Calculated properties

We ran PBEsol on CsBaSb (P6_3/mmc, #194) and found that its formation energy from the elements is -0.8 eV atom⁻¹.
When Pd2Pt2SiGe (P3m1, #156) (superlattice period 1 + 1) is calculated with PBEsol, the formation energy from the elements is -0.6 eV atom⁻¹.
When CrNi4 (I4/m, #87) is calculated with LDA (remark: doubtful: it includes the strain energy of another functional's geometry), the formation energy from the elements is 0.0 eV atom⁻¹.
When Ni2Sn3 (P-3m1, #164) is calculated with LAK (remark: doubtful: it includes the strain energy of another functional's geometry), the formation energy from the elements is 0.2 eV atom⁻¹.
We ran LDA on Ag4Au2InSn (P3m1) (1 + 1 superlattice) and found that its formation energy from the elements is 0.0 eV atom⁻¹.
We ran PBEsol on 3R-copper scandium oxide and found that its formation energy from the elements is -2.4 eV atom⁻¹.
When Sc3Cu2 (P-3m1, #164) is calculated with OFR2 (remark: doubtful: it includes the strain energy of another functional's geometry), the formation energy from the elements is -0.1 eV atom⁻¹.
When CaIrO3-type magnesium metagermanate is calculated with PBEsol, the formation energy from the elements is -2.1 eV atom⁻¹. Experimentally, MgGeO3 (phase not stated) has a formation enthalpy of -1208.3 kJ/mol (298 K).
We ran PBEsol on MnRuAs2P2 (P2/m) (1 + 1 superlattice) and found that its formation energy from the elements is -0.4 eV atom⁻¹.
When ZnPbBi2 (P4/mmm, #123) is calculated with HSE06 (remark: doubtful: it includes the strain energy of another functional's geometry), the formation energy from the elements is 0.2 eV atom⁻¹.
When zinc-blende indium nitride is calculated with SevenNet-0 (machine-learned potential), the formation energy from the elements is 0.0 eV atom⁻¹. In experiments on InN (wurtzite, P63mc), the formation enthalpy is -4.6 kcal/mol, or -0.0997 eV/atom (298 K).
We ran PET-OMat-S (machine-learned potential) on Y6PdPtZn4 (Pmmm) (1 + 1 superlattice) and found that its formation energy from the elements is -0.6 eV atom⁻¹.
We ran HSE06 on YNiPtB2C (Cmmm, #65) (superlattice period 2 + 2) and found that its formation energy from the elements is -0.6 eV atom⁻¹.
When Zr2Ti2IrCu (Pmm2, #25) (superlattice period 2 + 2) is calculated with PBEsol, the formation energy from the elements is -0.3 eV atom⁻¹.
When Y5P (R-3m, #166) is calculated with LDA (remark: doubtful: it includes the strain energy of another functional's geometry), the formation energy from the elements is -0.4 eV atom⁻¹.
When Sr4RhAu (Pmmn, #59) (superlattice period 2 + 2) is calculated with PET-OMat-S (machine-learned potential), the formation energy from the elements is -0.4 eV atom⁻¹.